{"compound": "amorphous mixed oxide of indium, gallium and zinc in the atomic proportions 5:1:6", "system": "In atom (bonded to 5 O; 3.32 Å from the defect) at an O vacancy (charge +2; the missing O was bonded to 3 In; nearest metals In at 2.3 Å, In at 2.5 Å, In at 3.0 Å, In at 3.2 Å and In at 3.3 Å)", "method": "r²SCAN", "remark": "not checked against measurements; a learned potential made the glass; includes a lasting rearrangement of the glass; without the cell's charged background, about 0.2 eV higher per unit of positive charge; with the core hole its sign may differ", "initial-state contribution to the In 1s binding energy shift from the average over In atoms in the defect-free film [eV]": 0.10, "In 1s BE shift (initial state only, same atom, defective minus pristine) [eV]": 0.00}
{"compound": "bare Ir(111)", "system": "C atom (in C6H14NSi; bonded to 3 H and C; one of 4 alike) of reacted SiH3(NiPr2) (split into C6H14NSi (on Ir) and 3 × H (on Ir)), coverage 0.98 per nm²", "method": "PBEsol ΔSCF on r2SCAN+rVV10 geometries", "remark": "not checked against measurements; other products may be lower; the hole is probably overscreened in this small cell; a charge-transfer final state, so the main line may lie higher", "C 1s core-level shift relative to C bonded to 3 H and one C in gas-phase SiH3(NiPr2) after adding the work function of the adsorbate-free surface [eV]": 0.06}